Simulation summary

- Ni2Cu3Bi (P4/nmm): DFT-r2SCAN calculated density 9.65 g/cm³, decomposition energy ΔEd (compound minus competing phases) 57 meV/atom, cohesive energy 3.82 eV per atom, electronic density of states at the Fermi level N(EF) 0.56 per eV per atom
- SnTe₃(201) surface (P4/mmm, tetragonal): r2SCAN+rVV10 (remark: perhaps lowered by a distortion) surface formation energy 0.34 J m-2
- BaSc2OTe2 (P4/mmm): DFT-r2SCAN calculated density 5.45 g/cm³, decomposition energy ΔEd (compound minus competing phases) 141 meV/atom, cohesive energy 5.00 eV per atom, electronic density of states at the Fermi level N(EF) 0.48 per eV per atom
- MgIr₂O₆ (P4₂/mnm, tetragonal): DFT-r2SCAN maximum on-site magnetic moment 0.38 μB, saturation magnetic polarisation Js 0.00 T, abs(P(EF)) 0.00 %, FM stabilisation energy against the most favourable competing order -11 meV per magnetic atom
- Bi16GeSi11O47(O2) (P1): DFT-HSE06 volume per atom 14.7 Å3/atom
- Zr3Ge5 (Cmcm): DFT-r2SCAN formation energy per atom -0.68 eV per atom
- Li₁₇Si₁₂ (I4̄3m, cubic): DFT-r2SCAN volume per atom 15.0 Å3/atom
- Cd₁₅Zn₁₆HfSiTe₃₁ (Cm, monoclinic): DFT-r2SCAN modulus of rigidity (G) 17 GPa, elastic modulus (E) 46 GPa
- Mg₃CdTe₃S(112̄0) surface (R3m, rhombohedral), against: water: band alignment (HSE06, as a correction to r2SCAN+rVV10) energy difference EC − E(H⁺/H₂) at pH 7 (HSE06, vacuum scale) 0.42 eV, band-edge overpotential for oxygen evolution χ(O₂) at pH 7 (HSE06) 0.96 eV, lower of the HER and OER driving forces at pH 7 for the most stable facet (HSE06) 0.42 eV
- TlGa₇Br₈Cl₈ (P1, triclinic): rev-vdW-DF2 calculated minimum direct energy gap 2.27 eV
- W₃Ni₄Pt₂ (Immm, orthorhombic): DFT-r2SCAN formation energy per atom -0.14 eV per atom
- Fe4Ni5Al10 (I4/m): DFT-PBEsol volume per atom 12.0 Å3/atom